DFT results

[r2SCAN on HSE06 geometries] wurtzite AlN in P63mc, no. 186, Zr substitutional on Al, charge -1, spin 1, about C3v symmetry, nucleus: Zr with 5 N at 2.14 to 2.66 Å, part of the defect and with the most spin (remark: not checked against measurements): ⁹¹Zr quadrupole coupling constant C_Q = -17.4 MHz